cubic Li$_{2}$MgHg (space group F$\bar{4}$3m) | r2SCAN | formation energy from the elements: -0.3 eV atom⁻¹
monoclinic Nd$_{4}$Mg$_{3}$Co$_{2}$ (space group P2/m) | r2SCAN | formation energy from the elements: -0.1 eV atom⁻¹
orthorhombic Co$_{2}$CuSnGe (space group Pmma) | r²SCAN+rVV10 | formation energy from the elements: 0.0 eV atom⁻¹
trigonal Pt$_{3}$Be$_{2}$ (space group P$\bar{3}$m1) | r2SCAN | formation energy from the elements: -0.7 eV atom⁻¹
tetragonal Hf$_{4}$TaRu$_{5}$ (space group P4/mmm) | r2SCAN | formation energy from the elements: -0.8 eV atom⁻¹
triclinic disilver dimolybdate | HSE06 | formation energy from the elements: -1.4 eV atom⁻¹
Ta5Te2 (space group I4/mmm) | rev-vdW-DF2 | formation energy from the elements: -0.2 eV atom⁻¹
monoclinic Ag$_{2}$HgGeSe$_{2}$S$_{2}$ (space group Pc) | r2SCAN | formation energy from the elements: -0.3 eV atom⁻¹
Ta4N5 (space group I4/m) | r2SCAN | formation energy from the elements: -1.3 eV atom⁻¹
HfRhSn (space group P-62c) | r2SCAN | formation energy from the elements: -0.8 eV atom⁻¹
trigonal Hf$_{3}$TaFe$_{8}$ (space group P3m1) | r2SCAN | formation energy from the elements: -0.2 eV atom⁻¹
Ba2NbVO6 (space group I4/mmm) | HSE06 | formation energy from the elements: -3.0 eV atom⁻¹
α-Sr$_{2}$VO$_{4}$ (space group I4/mmm) | HSEsol | formation energy from the elements: -3.0 eV atom⁻¹
triclinic Lu$_{17}$Al$_{6}$ZrO$_{36}$ (space group P1) | r2SCAN | formation energy from the elements: -3.7 eV atom⁻¹
hexagonal Zr$_{5}$Ir$_{3}$ (space group P6$_{3}$/mcm) | r2SCAN | formation energy from the elements: -0.8 eV atom⁻¹
Ni2B (space group I4/mcm) | r2SCAN | formation energy from the elements: -0.3 eV atom⁻¹; vs lab value: formation enthalpy = -63.8 kJ/mol (tetragonal, 298 K)
triclinic Cu$_{19}$Sn$_{16}$ (space group P1) | r2SCAN | formation energy from the elements: 0.0 eV atom⁻¹
monoclinic NaLaPdO$_{3}$ (space group C2/m) | r2SCAN | formation energy from the elements: -2.2 eV atom⁻¹
Ti$_{2}$GaN MAX phase | r²SCAN+rVV10 | formation energy from the elements: -1.4 eV atom⁻¹
cubic Mn$_{2}$VGe (space group Fm$\bar{3}$m) | r2SCAN | formation energy from the elements: -0.2 eV atom⁻¹
rhombohedral Cu$_{3}$VSe$_{3}$S (space group R3m) | r2SCAN | formation energy from the elements: -0.6 eV atom⁻¹
Co2GaGe2 (space group P-3m1) | r2SCAN | formation energy from the elements: -0.1 eV atom⁻¹
trigonal Tb$_{5}$Ge$_{3}$C (space group P$\bar{3}$1m), spin polarization neglected | r2SCAN | formation energy from the elements: -0.8 eV atom⁻¹
PbTi2O5 (space group Pmmn) | r²SCAN+rVV10 | formation energy from the elements: -2.8 eV atom⁻¹
cubic NiGe (nickel monogermanide) (space group Pm$\bar{3}$m) | r2SCAN | formation energy from the elements: 0.0 eV atom⁻¹
monoclinic Mg$_{2}$GaSbN$_{4}$ (space group Pc) | r2SCAN | formation energy from the elements: -0.6 eV atom⁻¹
rhombohedral Mg$_{4}$HgS$_{5}$ (space group R3m) | r²SCAN+rVV10 | formation energy from the elements: -1.4 eV atom⁻¹
Tl2TeS4 (space group P21/c) | r²SCAN+rVV10 | formation energy from the elements: -0.2 eV atom⁻¹
tetragonal LiPd$_{2}$Tl (space group I4/mmm) | r2SCAN | formation energy from the elements: -0.4 eV atom⁻¹
monoclinic La$_{5}$Te$_{5}$S$_{2}$ (space group C2/m) | r²SCAN+rVV10 | formation energy from the elements: -2.0 eV atom⁻¹
monoclinic Rb$_{24}$La$_{7}$ReSb$_{16}$O$_{48}$ (space group Cm) | r2SCAN | formation energy from the elements: -2.0 eV atom⁻¹
monoclinic Zn$_{24}$Ga$_{24}$PO$_{24}$N$_{23}$ (space group Cm) | r2SCAN | formation energy from the elements: -1.1 eV atom⁻¹